{"formula": "lead zinc selenide Pb₃ZnSe₄", "sg": "R3̄m", "xc": "PBEsol", "lattice constant a [Å]": 4.156, "lattice constant c [Å]": 41.16, "density [g/cm³]": 8.114, "mean distance to the nearest neighbour [Å]": 2.912}
{"formula": "cadmium zinc sulfide CdZnS₂", "sg": "P6̄m2", "case": "relaxed from P6̄m2", "xc": "PBEsol", "lattice constant a [Å]": 4.199, "lattice constant c [Å]": 5.639, "density [g/cm³]": 4.665, "mean distance to the nearest neighbour [Å]": 2.424, "shortest distance from Cd to another atom [Å]": 2.424}